AuMg2N (R3m) / PET-OMAD-S (machine-learned potential) / average volume per atom: 14 A^3/atom
CsY2TlSe4 (P-6m2), +0.5% uniaxial strain along [0001] / r²SCAN / minimum optical phonon frequency ω_min at the Γ point (imaginary modes negative): 34.89 1/cm / average ε_∞: 5.921 / direction-averaged n(0): 2.433 / n_e − n_o: -0.072
Au2ScLuO6 (P2/m), under biaxial strain of +4.5% in the (100) plane, other dimensions fixed / PET-MAD-S 1.6 (machine-learned potential) / E_strained − E_unstrained: 60.18 meV per atom / direction-averaged in-plane stress σ_ip (positive for tension): 14.58 GPa
Sr5CaGe2O2 (I4/mmm) / r²SCAN / D_calc: 4.380 g/cm^3 / average nearest-neighbour interatomic distance: 2.675 Å / lattice parameter a: 7.113 Å / lattice parameter c: 9.823 Å / mean bond length at the Ca site for 2-fold coordination: 2.372 Å / mean bond length at the Sr site for 2-fold coordination: 2.521 Å
VIn3O4Cl4 (Fmm2) / r2SCAN+D3(BJ)-ATM / average volume per atom: 19 A^3/atom
Cu2LaGe2 (I4/mmm) / HSE (remark: without LO-TO splitting) / ω_max(Γ): 227 1/cm
Al8CuTiW2 (P312) / r²SCAN / D_calc: 6.390 g/cm^3 / average nearest-neighbour interatomic distance: 2.670 Å / lattice parameter a: 4.893 Å / lattice parameter c: 8.710 Å / ⟨d_NN⟩ (Ti site, 12-fold coordination): 2.818 Å
Li2K2TeSe (Pmc21) / GGA-PBEsol / static dielectric constant ε_0: 10